## Ni₂SrC₂ [Pbam]
DFT-r2SCAN results
formation energy: -0.04 eV per atom

## 1T'-TaTe2 [C2/m], no spin
r2SCAN+rVV10 results
formation energy: -0.43 eV per atom